Calculated properties

Compound	Space group	System	Theory	Atomic volume [Å^3/atom]
Ga₂InP₃	I-4m2	biaxially strained by +1.5% in the (110) plane	PET-OMat-S (machine-learned potential)	23.0
ordered Ta₁.₅Nb₀.₅VN₃	P321	biaxially strained by -1.6% in the (0001) plane	PET-OMat-S (machine-learned potential)	10.6